{"compound": "hydroxylated wurtzite ZnO(0001), with 5.6 bridging OH per nm²", "system": "surface Zn atom (bonded to 3 O, and to N of the adsorbate; 1.0 Å below the adsorbate-free surface's top heavy atom) beside intact adsorbed HfCp(NMe2)3, coverage 0.92 per nm²", "method": "HSE06 ΔSCF on r²SCAN+rVV10 geometries", "remark": "its lab check passed, but had no case like this; the slab has an unscreened polarization field; partly dissociated, with a bond stretched by over 18%; the slab's own field lowers the top's lines by roughly 0.2 eV against the substrate's; its calibration, in a metal, may not carry over; a bond of the surface opens; less sure, as electrons probably drifted into a level that the hole pulls down", "EB(Zn 2p3/2) (adsorbate-free surface E_vac = 0, calibrated to one experimental line) [eV]": 1024.17}